| formula | symmetry | method | result | lab value |
|---|---|---|---|---|
| Ge$_3$Sn$_3$S$_4$Se$_2$ | C2/m, #12 | DFT (PBEsol) | density 5.380 g/cc; mean nearest-neighbour (NN) spacing 2.738 Å; lattice parameter along the a axis 17.37 Å; b-axis lattice constant 3.958 Å; cell parameter along the c axis 7.959 Å; β angle of the conventional unit cell 104.0 deg | - |
| AgAu$_4$PbSn$_2$ | Pmm2, #25 | DFT (PBEsol) | density 13.28 g/cc; mean nearest-neighbour (NN) spacing 2.823 Å; lattice parameter along the a axis 4.440 Å; b-axis lattice constant 6.859 Å; cell parameter along the c axis 5.505 Å; average Pb-site bond length (12 nearest neighbors) 3.290 Å | - |
| A15 V$_3$Ni | - | DFT (PBEsol) | density 7.119 g/cc; mean nearest-neighbour (NN) spacing 2.379 Å; lattice parameter along the a axis 4.621 Å; average Ni-site bond length (12 nearest neighbors) 2.583 Å | a = 4.7 Å (Cr3Si type) |
| Cu6In2BiSb | P-6m2 | r2SCAN meta-GGA | density 8.716 g/cc; mean nearest-neighbour (NN) spacing 2.554 Å; lattice parameter along the a axis 4.429 Å; cell parameter along the c axis 10.56 Å; average Cu-site bond length (11 nearest neighbors) 2.817 Å | - |
| Ge$_2$H$_2$Cl$_4$ | P2$_1$/c, #14 | HSE06+D3 | density 2.326 g/cc; mean nearest-neighbour (NN) spacing 1.831 Å; lattice parameter along the a axis 7.344 Å; b-axis lattice constant 6.878 Å; cell parameter along the c axis 8.461 Å; β angle of the conventional unit cell 105.1 deg | - |
| MnAu$_4$Mg$_3$ | I4/mmm, #139 | DFT (PBEsol) | density 11.34 g/cc; mean nearest-neighbour (NN) spacing 2.775 Å; lattice parameter along the a axis 4.558 Å; cell parameter along the c axis 12.90 Å; first-shell ⟨d⟩ at the Mg site 2.942 Å | - |
| Pb$_4$SiC$_5$ | R3m, #160 | r2SCAN+rVV10 | density 8.540 g/cc; mean nearest-neighbour (NN) spacing 2.091 Å; lattice parameter along the a axis 3.282 Å; cell parameter along the c axis 57.33 Å; first-shell ⟨d⟩ at the Pb site 2.413 Å | - |
| LaAuTe$_2$ | Pnnm, #58 | HSE06 hybrid DFT | density 7.013 g/cc; mean nearest-neighbour (NN) spacing 2.765 Å; lattice parameter along the a axis 7.110 Å; b-axis lattice constant 8.059 Å; cell parameter along the c axis 4.885 Å; first-shell ⟨d⟩ at the Te site 2.608 Å | - |